DFT results

Substitutional tantalum on the gallium site (Ta_Ga) in zinc-blende gallium monoarsenide (charge state +2) was studied in r²SCAN, where its direction-independent on-site spring constant k of tantalum equals 17.4 eV/Å².

Within PW6B95-D3(BJ)//ωB97X-D3(BJ), an intermediate of the gas-phase ligand exchange Nb((CH3)3CN)(N(CH3)2)3 + Al(CH3)2Cl → Nb((CH3)3CN)(N(CH3)2)2Cl + Al(N(CH3)2)(CH3)2 (spin multiplicity 1, containing both the breaking and the forming bonds) (remark: not checked against measurements) is found to have a relative enthalpy at 298 K (vs. separated reactants) of -154.6 kJ mol⁻¹.

La on Zr's site in ZrSiO4 (space group I41/amd) (charge 0, spin 1/2, about C1 symmetry, nucleus: O with 1 Si at 1.66 Å and 2 Zr at 2.21 to 2.30 Å, 2.27 Å from the atom with the most spin) was studied in PBEsol on HSE06 geometries (remark: the defect's images may have set the spin's place), where its ¹⁷O Fermi contact term equals -32.6 MHz, its anisotropic ¹⁷O hyperfine coupling constant b (A∥ = a + 2b) equals -48.2 MHz and its net unpaired spin inside the atomic Voronoi polyhedron equals 0.304 electrons.

Within PBEsol ΔSCF on HSE06 geometries, an O atom (bonded to 2 Si at 1.63 to 1.64 Å with an angle of 119°; 3.6 Å from the defect's centre; 0.9 Å into the amorphous SiO2 from the interface at the Si face (0001) of 4H-SiC) at interstitial H (charge -1; 3.1 Å into the amorphous SiO2 from the interface at the Si face (0001) of 4H-SiC) in a stack of nitrided SiO2 on the polar faces of 4H-SiC (remark: atoms' shifts narrowly missed their lab check; one small model of the interface) is found to have a defect-induced shift in the O 1s binding energy of the same atom of -0.38 eV, an initial-state O 1s binding energy shift relative to the same atom in the defect-free structure of -0.40 eV and a final-state contribution to the O 1s core-level shift relative to the same atom without the defect of 0.02 eV.

The reaction Sr* + F* + Ga(NMe2)3(g) → Sr(NMe2)* + GaF(NMe2)2(g) at a top Sr atom (originally bonded to 7 F) on SrF2 (111) (1.29 nm^2 surface supercell) was studied in ωB97M-V//r2SCAN+rVV10 (remark: not checked against measurements), where its ΔE_rxn for the ligand-uptake step equals 1.52 eV.

Within HSE, substitutional technetium on the titanium site (Tc_Ti) in tetragonal strontium titanium trioxide (N↑ − N↓ equivalent to 3 μB at q = 0 and 2 μB at q = -1) (remark: depends on the cell's size; may include a distortion of the host itself; such energies were too low in their lab check) is found to have a vertical defect-to-conduction-band transition energy, initial charge -1 of 0.77 eV and a vertical emission energy for radiative hole capture at charge state -1 of 2.58 eV.

An H atom (neighbours Ga at 1.83 Å (which has 5 O), In at 1.84 Å (4 O); nearest O at 2.66 and 2.67 Å) at an O vacancy holding one H (charge +1; as H on metal; the missing O was bonded to 2 In and 1 Ga; nearest metals In at 1.9 Å, Ga at 2.0 Å, In at 2.5 Å, In at 3.4 Å and In at 3.4 Å) in In-Ga-O in the amorphous phase (In:Ga at. ratio 2:1) was studied in LAK on r2SCAN geometries (remark: such values missed their lab check, which had only other elements; a learned potential made the glass), where its nuclear quadrupole coupling constant C_Q of ²H equals 0.058 MHz and its asymmetry parameter of the nuclear quadrupole interaction equals 0.19.

Within DD-r2SCAN, Sc on Al's site next to Sc on Al's site in wurtzite AlN (space group P63mc) (in its lowest form at each charge) (remark: not checked against measurements) is found to have an Ω_rel for q = -1 with EF at the valence-band maximum of 16.6 Å^3, a relaxation volume at charge -1, Fermi level at the bottom of the conduction band of 9.6 Å^3, a rate of change of the formation energy with equibiaxial tensile strain in (001), charge -1, Fermi level at the top of the valence band of -477 meV/%, a strain derivative of the defect formation energy for uniaxial stress along [100] (tensile strain positive), charge state -1, EF at the VBM, minimum over defect orientations of -179 meV/% and an upper limit over orientations of the formation energy vs. tensile strain slope, uniaxial stress along [100], charge -1, Fermi energy at the valence band edge of -152 meV/%.

Within DD-r2SCAN + one-dimensional multiphonon theory with HSE06 coupling, a defect pair of a hydrogen interstitial defect and substitutional magnesium on the silicon site (H_i–Mg_Si) in beta-trisilicon tetranitride (space group #176) (M_tot = 1 μ_B at q = 0, M_tot = 0 μ_B at q = -1, metastable state at q = -1) (remark: from an extrapolated curve; near or past the s-wave limit, so it only shows fast capture; such values missed their lab check badly, and real capture can be far faster) is found to have a direct multiphonon-emission cross section for valence-band hole capture at room temperature, q = -1 of 2.5e-14 cm².

Within HSE06-D3(BJ)//r2SCAN+rVV10, the ligand transfer F* + SiCl4 → Cl* + SiFCl3, which hands Cl to a top Al atom (originally bonded to 5 F) on α-phase AlF3(11-20) (1.39 nm^2 surface supercell) (remark: not checked against measurements) is found to have an E_ads of the reactant prior to reaction (more negative = stronger binding) of -0.69 eV, an E_rxn, isolated reactants to isolated products of -0.25 eV, an energy change from the separated reactants to the products as adsorbed, desorption not included of -0.78 eV and an E_des(product) of 0.53 eV.

gas-phase loss of THF from TiCl4(thf) (thf: tetrahydrofuran) was studied in B2GP-PLYP-D3(BJ)//ωB97X-D3(BJ) (remark: not checked against measurements), where its bond dissociation energy D_0 equals 0.65 eV.

C on O's site next to interstitial Cu in α-Al2O3 (space group R-3c) (charge 0, C1 symmetry, local vibrational mode: the 2nd highest of 2) was studied in HSE06 at r2SCAN's lattice (remark: its lab check passed, but had no case like this; may lie within the host's longitudinal optical band), where its harmonic wavenumber equals 894 cm-1.

Within rev-vdW-DF2, the reaction Ru(chd)(CO)3* → Ru(CO)3* + chd* on Al-terminated RuAl(100) precovered with 4.3 C2H5 per nm² (1.61 nm² cell, chd: 1,3-cyclohexadiene) (remark: this method missed its lab check on clean surfaces' barriers; the clean surface's value is doubtful; it binds differently on the clean surface) is found to have a transition-state energy relative to that on the clean surface, both referenced to the gas phase of 0.59 eV.

Within transition-state theory on HSE06-D3(BJ)//r2SCAN+rVV10, the reaction SiH3CH3(g) → SiH2CH3* + H* (dissociative adsorption) at two top atoms that face each other across a trough (bare Si and bare Si) on otherwise H-covered Si(110) (1.25 nm² cell) (remark: r2SCAN+rVV10 missed its lab check on barriers) is found to have a log₁₀ of the rate of crossing the barrier from the gas, per free site, in s⁻¹, at p = 1 Torr and T = 400 °C of 3.7, a log₁₀ of the rate of crossing the barrier from the gas, per free site, in s⁻¹, at p = 1 Torr and T = 600 °C of 3.3, a log₁₀ of the rate of crossing the barrier from the gas, per free site, in s⁻¹, at p = 1 Torr and T = 800 °C of 3.1, a log₁₀ of the rate of crossing the barrier from the gas, per free site, in s⁻¹, at p = 1 Torr and T = 1000 °C of 3.0, a log10 of the surface reaction rate constant in s⁻¹, starting from the adsorbed state, at 400 °C of 12.0 and a log10 of the surface reaction rate constant in s⁻¹, starting from the adsorbed state, at 600 °C of 12.1.

An O atom (bonded to 3 Ga; 3.11 Å from the defect) at an O vacancy holding one H (charge +1; as H on metal; the missing O was bonded to 2 Ga and 2 Zn; nearest metals Ga at 2.2 Å, Zn at 2.4 Å, Ga at 2.4 Å, Zn at 2.6 Å and Ga at 3.5 Å) in Ga-Zn-O in the amorphous phase (Ga:Zn at. ratio 2:1) was studied in HSE06 on r2SCAN geometries (remark: such values missed their lab check; a learned potential made the glass; the sign means little, as η is near 1), where its C_Q (e²qQ/h) of ¹⁷O equals 4.28 MHz.

Within RPBE//rev-vdW-DF2, Al(C2H5)2(Cp)* ⟶ Al(C2H5)2* + (Cp)* on Al/Co-terminated CoAl (110) (remark: an adsorbate's ring lies on the surface, and has nearly left its metal; the program warned about an electronic state; no saddle was found on the path) is found to have a ΔE_max of the proposed path vs. adsorbed reactant of 0.26 eV.

A C atom (in C10H10O3Sc; bonded to H, 2 C and Sc; C-C 1.47 to 1.52 Å, C-Sc 2.31 Å) of the adsorbed product of the step O-Sc(C5H5)2* + O3 → O-Sc(C5H5)(C5H5O3)* (earlier: ScCp3 binds at O-H and loses Cp as CpH) on α-cristobalite SiO2(101) with 4.9 single silanols per nm² (coverage 0.61 per nm²) was studied in r2SCAN ΔSCF on r2SCAN+rVV10 geometries (remark: not checked against measurements; the product may have lower forms), where its core-level C 1s binding-energy shift (relative to C bonded to H, 2 C and Sc in gaseous ScCp3) equals -0.63 eV, its initial-state part of the C 1s shift (relative to C bonded to H, 2 C and Sc in gaseous ScCp3) equals -0.08 eV and its final-state (screening) part of the C 1s shift (relative to C bonded to H, 2 C and Sc in gaseous ScCp3) equals -0.55 eV.

bond scission in CH3OH* to give CH3* and OH* on Ir(111) with a pre-existing PF3 adlayer of density 2.9 nm⁻² (cell cross-section 1.03 nm^2) was studied in r2SCAN+rVV10//rev-vdW-DF2 (remark: not checked against measurements), where its reaction energy at infinite separation of the adsorbed species equals -0.10 eV.

Within rev-vdW-DF2, the reaction Al(C2H5)2I* → Al(C2H5)I* + C2H5* on Al/Cu-terminated η2-CuAl(001) (axes b < c < a) is found to have a length of the breaking Al-C bond in the transition state of 2.81 Å, a ν_imag of the transition state (magnitude, slab frozen) of 23 cm-1, a net atomic Bader charges summed over the adsorbate in the transition state of -0.40 e and a zero-point energy correction to the forward activation energy of -0.01 eV.

Within HSE, substitutional mercury on the gallium site (Hg_Ga) in 3C-gallium monophosphide (charge 0, spin 1/2, about Cs symmetry, nucleus: P with 4 Ga at 2.35 to 2.37 Å, 3.76 Å from the atom with the most spin) (remark: probably depends on the cell's size; sensitive to the k-mesh; the isotropic part lacks core polarization) is found to have a smallest-magnitude principal value of the ³¹P hyperfine tensor of -0.97 MHz, an intermediate-magnitude principal value of the ³¹P hyperfine tensor of -0.98 MHz and a ³¹P HFC Azz (principal value of largest magnitude) of 38.1 MHz.

4H-SiC:Pb (P63mc, [Pb] = 3.0×10²¹ cm⁻³, 6.25% of C sites) (neutral dopant in a periodic supercell, hexagonal site with 4 Si neighbors, undoped r2SCAN lattice parameters, 3m site symmetry, without SOC) was studied in LAK on r2SCAN geometries (remark: not checked against measurements; the structure may be peculiar to so small a cell; another form is close in energy, and other methods may prefer it; the doped cell is a semimetal), where its calculated mean energy of the lowest Pb p level in the gap (above the valence band edge) equals 1.36 eV, its calculated bottom of the lowest Pb p level in the gap (above the valence band edge) equals 0.99 eV, its calculated top of the lowest Pb p level in the gap (above the valence band edge) equals 1.74 eV, its filling of the lowest Pb p level in the gap equals 100 % and its share on Pb of the lowest Pb p level in the gap equals 34 %.

A vacant oxygen site (Va_O) in bixbyite scandium sesquioxide (N↑ − N↓ equivalent to 0 μB at q = +2 and 1 μB at q = +1) was studied in HISS (remark: such barriers missed their lab check, and real ones can be far lower), where its height of the crossing point above the initial-state minimum in the configuration coordinate diagram, electron capture at q = +2 equals 0.47 eV, its Marcus activation energy for electron capture by the defect in charge state +2 equals 0.42 eV, its height of the crossing point above the initial-state minimum in the configuration coordinate diagram, hole capture at q = +1 equals 1.81 eV and its non-radiative hole-capture barrier by Marcus theory, starting from charge state +1 equals 1.61 eV.

Within r²SCAN, tetragonal molybdenum monoboride is found to have a lattice parameter along the a axis of 3.1157 Å and a unit cell dimension c of 16.9592 Å. In the lab, it shows a = 3.11, c = 16.97 Å (α, MoB type).

Within r2SCAN-D4/SMD//B3LYP-D4, aqueous Sn-O scission with HF2⁻ as the etching species (Sn(OH)3-OSn(OH)3 cluster for SnO2) (2 additional explicit waters, etchant concentration 1 mol L⁻¹, via initial coordination of the entering ligand to the metal, not the lowest route located) (remark: this method missed its lab check; the metal has fewer neighbors than in many solids, so may react far more easily than its film; the metal may hold too few waters; ωB97M-V's barriers on metals are below measured ones; forms with a further bridge, which can be much lower, were left out) is found to have a Gibbs free energy barrier at 25 °C (largest rise from the reactants or any preceding minimum) of 56.9 kJ mol⁻¹.